When CuAl2(SeO3)4 [P21/c] is calculated with r²SCAN+rVV10, the nearest neighbours (Se–O) is 1.67 Å, the nearest neighbours (Al–O) is 1.84 Å and the nearest neighbours (Cu–O) is 1.90 Å.

When Na2U2HfTe6 [C2/m] is calculated with r²SCAN+rVV10, the site moments (U) is 2.69 μB and the site moments (Hf) is 0.14 μB.

When LaPr2N3 [Immm] is calculated with r²SCAN, the electron density of states mass is 0.44 m_e, the effective density of conduction states at 300 K is 7.4e+18 per cm³, the distance to the next conduction band is 1.14 eV, the hole mass is 0.34 m_e, the hole density of states mass is 1.3 m_e and the effective density of valence states at 300 K is 3.6e+19 per cm³.

When Li4HgSb2 [R-3m] is calculated with r²SCAN+rVV10, the nearest neighbours (Hg–Sb) is 2.66 Å and the nearest neighbours (Li–Sb) is 2.81 Å.